Calculated properties

the reaction HCOOH* + O* → HCOO* + OH* on Ru(0001) precovered with 5.9 O per nm² (1.02 nm² cell) was studied in optB88-vdW//rev-vdW-DF2 (remark: not checked against measurements), where its reaction energy (each species adsorbed separately) equals -0.32 eV.
Within rev-vdW-DF2, the reaction Al(iPr-amd)Cl* → Al(iPr-amd)* + Cl* on Al/Cu-terminated η2-CuAl(001) (axes b < c < a) (iPr-amd: N,N'-diisopropylacetamidinate) (remark: this method puts whole depositions too far uphill) is found to have a reaction energy (each species adsorbed separately) of 0.73 eV.
Ti(CH3)Cl3* → Ti(CH3)Cl2* + Cl* on Si/Ti-terminated Ti5Si3(0001) was studied in r2SCAN+rVV10//rev-vdW-DF2 (remark: this method puts whole depositions too far uphill; run without spin, with rev-vdW-DF2's change with spin added; the program warned about an electronic state), where its reaction energy (each species adsorbed separately) equals -1.98 eV.
Within RPBE//rev-vdW-DF2, the elementary step CH2CF2* + * → CHCF2* + H* on Rh(100) (remark: not checked against measurements) is found to have a reaction energy (each species adsorbed separately) of 0.14 eV.
the reaction Al(CH3)2Cl2* → Al(CH3)2Cl* + Cl* on Al/Ru-terminated RuAl(110) was studied in optB88-vdW//rev-vdW-DF2 (remark: this method puts whole depositions too far uphill; a bond is so stretched that an adsorbate may be little more than its pieces), where its reaction energy (each species adsorbed separately) equals -0.34 eV.
Within r2SCAN+rVV10//rev-vdW-DF2, AlH2F* dissociation to AlH2* + F* on the (110) face of Al-terminated D0₂₃ (ZrAl3-type) ZrAl3 (remark: this method puts whole depositions too far uphill) is found to have a reaction energy (each species adsorbed separately) of 0.26 eV.
Within r2SCAN+rVV10, the etch step (*Si)2(*SiCl)SnCl → the surface without it + SnCl2(g) (SnCl2 leaving, with its neighbour's Cl; Sn in place of the reacting Si atom) on chlorine-passivated Si(100)-2×1 surface with one chlorine atom on each dimer atom (cell area 1.18 nm²) (remark: this method missed its lab check on desorption; for the first to leave a perfect terrace; other bonds change too) is found to have a reaction energy (to the separated products) of 4.59 eV and a desorption energy of the gaseous product of 0.68 eV.
Within optB88-vdW//rev-vdW-DF2, the reaction Ta(NH2)Cp(CO)2* → TaCp(NH)(CO)2* + H* on N-terminated ε-TaN(10-11) (remark: this method puts whole depositions too far uphill) is found to have a reaction energy (each species adsorbed separately) of -1.14 eV.
Within RPBE//rev-vdW-DF2, cyclo[C(CH2)CHCHCHCH]* + O* → cyclo[C(CH)CHCHCHCH]* + OH* on Ir(100) (remark: not checked against measurements) is found to have a reaction energy (each species adsorbed separately) of 0.17 eV.
the dissociation of adsorbed CH3OH to adsorbed CH3 and OH on the Mo(321) surface with C6H6 preadsorbed at a coverage of 1.2 nm⁻² (supercell area of 1.67 nm²) was studied in RPBE//rev-vdW-DF2 (remark: not checked against measurements), where its reaction energy (each species adsorbed separately) equals -2.11 eV.
Within r2SCAN on r2SCAN+rVV10 geometries, the reaction Se-Se + H2 → Se-H + H-Se of one molecule with one Se-Se bond in amorphous GeSe2 (lowest found in a search over such bonds) (remark: the same calculation in r2SCAN+rVV10 missed its lab check on reaction energies; a learned potential made the glass) is found to have a reaction energy (from the free gas and the empty glass, negative if favourable) of -0.23 eV.
Within RPBE//rev-vdW-DF2, the elementary step CH3CH(CH2)NH2* + * → CH2CH(CH2)NH2* + H* on NiAl(100) with Al termination (remark: not checked against measurements) is found to have a reaction energy (each species adsorbed separately) of -0.12 eV.
Within rev-vdW-DF2, the reaction CH3CH2CH2CH2* → CH3CH2CH2CH* + H* on Al-terminated Ni2Al3(10-11) (remark: not checked against measurements) is found to have a reaction energy (each species adsorbed separately) of -0.01 eV.
Within r2SCAN+rVV10//rev-vdW-DF2, MoOCl* → MoCl* + O* on the Mo/Si-terminated (110) surface of tetragonal MoSi2 (remark: this method puts whole depositions too far uphill) is found to have a reaction energy (each species adsorbed separately) of 0.81 eV.
The reaction Te (adatom) + As (top layer) → Te (top layer) + As (adatom) (an adatom's exchange into the top layer) on bare AlAs(110) surface (1.36 nm² supercell) was studied in HSE06-D3(BJ)//r2SCAN+rVV10 (remark: not checked against measurements), where its reaction energy equals 0.18 eV and its reaction energy (to the product, at the best site found) equals 0.17 eV.
the cleavage of SiH3Cl* into SiH2Cl* and H* on the (111) face of Ni/Si-terminated NiSi predosed with 1.9 Me-amd per square nanometre (1.54 nm² cell, Me-amd: N,N'-dimethylacetamidinate) was studied in optB88-vdW//rev-vdW-DF2 (remark: not checked against measurements; an adsorbed state may be short-lived; the layer rearranges into a higher form than its reference, and a lower one may exist; the search may have missed a lower arrangement of the layer), where its reaction energy (each species adsorbed separately) equals -1.02 eV.
the elementary step CH2ICH* + * → CH2CH* + I* on W(110) was studied in r2SCAN+rVV10//rev-vdW-DF2 (remark: not checked against measurements), where its reaction energy (each species adsorbed separately) equals -2.80 eV.
Within r2SCAN+rVV10//rev-vdW-DF2, Hf(NH)I3* → HfI3* + NH* on Hf/N-terminated HfN(100) (remark: this method puts whole depositions too far uphill) is found to have a reaction energy (each species adsorbed separately) of 2.12 eV.
The reaction In-O + HBr → In-Br + H-O of one molecule with one In-O bond in In2O3 (amorphous) (at one 2.24 Å bond chosen for a low-lying TS, where the attacked In has 5 O neighbors and the leaving O has 4 In, at 97°, 101° and 135° to the bond) was studied in PBE0-D3(BJ) on r2SCAN+rVV10 geometries (remark: the same calculation in r2SCAN+rVV10 missed its lab check on reaction energies; a learned potential made the glass; other bonds change too; the search is unsure in glasses with a metal; the molecule falls apart with no barrier), where its reaction energy (from the free gas and the empty glass, negative if favourable) equals 0.30 eV.
the surface reaction Si2H6_ad → SiH3SiH2_ad + H_ad on Si-terminated NbSi2(10-12) in the presence of 5.2 coadsorbed I per nm² (supercell area of 1.53 nm²) was studied in RPBE//rev-vdW-DF2 (remark: not checked against measurements; the surface itself rearranges; an adsorbed state may be short-lived; the layer rearranges into a higher form than its reference, and a lower one may exist), where its reaction energy (each species adsorbed separately) equals -0.63 eV.
SiH3Cl* dissociation into SiH3* and Cl* on the Si-terminated (112) surface of tetragonal WSi2 with 16.9 preadsorbed F atoms per nm² (supercell area of 1.24 nm²) was studied in r2SCAN+rVV10//rev-vdW-DF2 (remark: not checked against measurements; the surface itself rearranges; the layer rearranges into a higher form than its reference, and a lower one may exist; the layer has a lower arrangement that the search missed; may include a further rebuilding of the surface), where its reaction energy (each species adsorbed separately) equals 0.84 eV.
the reaction SiHCl3* → SiHCl2* + Cl* on Si-terminated CoSi2(111) precovered with 9.0 Cl per nm² (supercell area of 1.12 nm²) was studied in r2SCAN+rVV10//rev-vdW-DF2 (remark: not checked against measurements; the surface itself rearranges; the layer rearranges into a higher form than its reference, and a lower one may exist; may include a further rebuilding of the surface), where its reaction energy (each species adsorbed separately) equals 1.68 eV.
Within ωB97M-V//r2SCAN+rVV10, the ligand transfer F* + SiBr4 → Br* + SiFBr3, which hands Br to a top Al atom (originally bonded to 5 F) on 5-fold site of α-AlF3(01-12) (1.92 nm² supercell) (remark: not checked against measurements; the ligand ends on another atom) is found to have a reaction energy (from the separated reactants to the separated products) of -0.21 eV and a desorption energy of the gaseous product of 0.36 eV.
the reaction CH3I* → CH3* + I* on Pt(111) was studied in optB88-vdW//rev-vdW-DF2 (remark: not checked against measurements), where its reaction energy (each species adsorbed separately) equals -1.20 eV.